DFT results

- Sr2NiCuGe4 in Amm2: DFT-r2SCAN ratio of absorption cross-section to particle volume for a small sphere suspended in water at wavelengths of 400 to 700 nm 19 μm²/μm³, ratio of absorption cross-section to particle volume for a small sphere suspended in water at wavelengths of 700 to 1350 nm 8.9 μm²/μm³
- BeCs₂GeSe₄ in No. 70: r2SCAN+rVV10 selenium electric field gradient (Vzz) 31.1 ×10²¹ V/m², electric field gradient asymmetry η at the selenium nucleus 0.41
- Cs₂PoCl₆ in No. 225: r2SCAN+rVV10 cesium electric field gradient (Vzz) 0.00 ×10²¹ V/m², polonium electric field gradient (Vzz) 0.00 ×10²¹ V/m², chlorine electric field gradient (Vzz) 13.7 ×10²¹ V/m², electric field gradient asymmetry η at the chlorine nucleus 0.00, Cl quadrupolar coupling constant CQ (absolute value) 27.1 MHz, Cl NQR frequency ν_NQR (highest line) 13.5 MHz
- YTlGeBr₆ in No. 149: r2SCAN+rVV10 thallium electric field gradient (Vzz) -0.174 ×10²¹ V/m², electric field gradient asymmetry η at the thallium nucleus 0.00, yttrium electric field gradient (Vzz) -0.021 ×10²¹ V/m², electric field gradient asymmetry η at the yttrium nucleus 0.00, germanium electric field gradient (Vzz) -0.29 ×10²¹ V/m², electric field gradient asymmetry η at the germanium nucleus 0.00
- manganese molybdate (MnMoO₄) in No. 63: DFT-HSE06 largest sphere-integrated Mn moment magnitude 4.20 μ_B
- selenium dioxide (SeO₂) in No. 92: r2SCAN shifted to the HSE06 gap refractive index at 589 nm (E ⊥ c) 2.17, refractive index for 589 nm light polarised parallel to the c-axis 2.30; vs observed: SeO2 (P42/mbc): refractive index = 1.76 (at 589 nm, in the basal plane), refractive index = 1.76 (at 589 nm)
- orthorhombic strontium plumbate: DFT-r2SCAN K0 124 GPa
- TaTi in No. 11: DFT-r2SCAN shortest Ti–Ti distance 2.68 Å, closest Ti–Ta contact distance 2.73 Å
- AgTlI₂ in No. 140: r2SCAN+rVV10 I quadrupolar coupling constant CQ (absolute value) 156 MHz, I NQR frequency ν_NQR (highest line) 45.3 MHz
- C₁₄H₁₀Br₂Cu₂N₄ in No. 15: r2SCAN+rVV10 single-crystal elastic constant C46 1.5 GPa
- AlPt₆Ba₂Si in No. 166: DFT-r2SCAN reflectivity (450 nm) 53 %, reflectivity (550 nm) 51 %, reflectivity (633 nm) 50 %, reflectivity (650 nm) 51 %
- CuNiSr₂N in No. 123: DFT-r2SCAN DOS(EF) 0.47 per eV per atom